the coincidence interface of Al3Sc(111) with N-terminated WC-type TaN(0001) (domain-matched at 1:4 surface unit cells, 0° twist, TaN carrying strains of -1.6% and -1.6%) was studied in PBEsol (remark: the same calculation in r2SCAN missed its lab check; an idealized interface; the parted face is only metastable), where its work of adhesion of the interface equals 5.60 J/m^2.

V_O defect in the interface region of a-Al2O3 on a-In3GaZn2O8 (interface 2, depth 2.8 Å into a-In3GaZn2O8, CN(Ga) = 1, CN(In) = 1, CN(Zn) = 1) was studied in HSE06 (remark: one site in one model; one charge is only metastable; the glass itself may hold the carrier; includes a wider rearrangement of the stack; not converged with the cell's size; a lower structure may be missing; this method missed its lab check), where its ε(+2/0) − E_VBM, a-Al2O3 equals 3.11 eV and its thermodynamic transition level (+2/0), energy below the conduction band minimum of amorphous Al2O3 equals 2.33 eV.

CHCHCHCCHCHO adsorbed on Ir(111) was studied in rev-vdW-DF2 (remark: this method missed its lab check), where its reaction energy to form it from the gases CH4, H2O and H2 equals 5.58 eV.

Within r²SCAN ΔSCF on HSE06 geometries, an O atom (bonded to 1 B at 1.37 Å and 1 Si at 1.61 Å with an angle of 129°; bonded to the added B; 4.2 Å into the amorphous SiO2 from the interface) at a Si dangling bond (backed by three O) with B in place of the Si (charge 0; 3.3 Å into the amorphous SiO2 from the interface) in a stack of SiO2 on Si(001) (remark: atoms' shifts narrowly missed their lab check; one small model of the interface) is found to have a ΔEB(O 1s) relative to the same atom in the defect-free system of 0.25 eV.

the appearance of Cl⁺ from gaseous MgClBr under electron impact (co-products: MgBr + 2 e⁻) was studied in ωB97M-V//ωB97X-D3(BJ) (remark: not checked against measurements), where its reaction threshold energy from thermochemistry at 0 K equals 17.76 eV.

Within r²SCAN+rVV10, the reaction O-H* + WF6 → O-WF5* + HF at a full inhibitor layer of (dimethylamino)trimethylsilane (bound by SiMe3(NMe2) + H* → SiC3H9* + C2H7N; 2.8 per nm²), less one molecule per cell, on amorphous SiO2 surface bearing 4.1 OH groups per nm² (A = 1.45 nm² per cell) (remark: one patch of a glass that a learned potential made; the slab has a lower form) is found to have a partial charge of the reacting O atom at the transition state from Bader analysis of -1.41 e, a partial charge of the reacting H atom at the transition state from Bader analysis of 0.70 e, a partial charge of the reacting W atom at the transition state from Bader analysis of 3.44 e and a partial charge of the reacting F atom at the transition state from Bader analysis of -0.69 e.

CuO(acac) on Cu(111) (acac: acetylacetonate) was studied in rev-vdW-DF2, where its shortest Cu(adsorbate)–Cu(surface) bond length equals 2.50 Å, its closest O(ads)–Cu(surf) contact equals 1.99 Å, its maximum C-C bond length within the adsorbate equals 1.51 Å, its longest C–O bond in the adsorbed species equals 1.29 Å and its longest Cu–O bond in the adsorbed species equals 1.84 Å.

Shear displacement by [0001] across the (01-10) plane in MoP (P-6m2, hexagonal) was studied in r²SCAN, where its magnitude of the slip vector equals 3.181 Å.

Within r²SCAN, an O atom (bonded to 2 In and 1 Ga; to 3 In and 1 Ga without the defect; 2.49 Å from the defect) at an O vacancy (charge 0; the missing O was bonded to 3 In and 1 Ga; nearest metals In at 1.7 Å, In at 2.2 Å, Ga at 2.2 Å, In at 2.3 Å and Ga at 3.5 Å) in InGaZnO4 in the amorphous state (remark: such values missed their lab check; a learned potential made the glass; it may ionize in a larger cell) is found to have a ¹⁷O C_Q of 6.47 MHz and a ηQ of 0.25.

A substitutional Mn impurity (Mn(Si)) in c-Si (0 charge state, S = 3/2, near-C3v symmetry) was studied in HSE06 (remark: may be spin-contaminated), where its total spin population on the Mn atoms equals 4.17 electrons and its total spin population on the Si atoms equals -1.17 electrons.

W at the bcc Mo Σ19 (116)[1-10] symmetric tilt boundary (one solute per 0.61 nm² of boundary area) was studied in r²SCAN (remark: not checked against measurements), where its E_seg^FS (substitutional site in bulk Mo → most stable site on either fracture surface, negative = bound) equals 0.00 eV.

Within HSE06-D3(BJ)//r²SCAN+rVV10 with a ωB97M-V cluster correction, the etch step Cl2(g) → 2 Cl (together on the site's own Si), with the surface's Ge-Si (the named bond) and Si-Cl parted (the first reaction of Cl2 near the Si-Ge back bond of (*Ge)(*Si)SiCl2; once the site has reacted with 1 Cl2) on Si0.5Ge0.5(100)-(2×1), with one Cl on each dimer atom (surface area of 1.22 nm² per cell) (remark: not checked against measurements; includes the strain of a crowded layer; one random arrangement of the alloy) is found to have an energy of adsorption before the reaction step (negative if bound) of -0.21 eV and a reaction energy referenced to the separated reactants of -2.33 eV.